Simulation summary

Q: What does HSE06 give for a tetragonal NiTaO4(100) slab in I41md (9.8 Å film) (remark: doubtful: two programs disagree under PBEsol)?
A: The net magnetization is 0.17 Bohr magnetons per atom.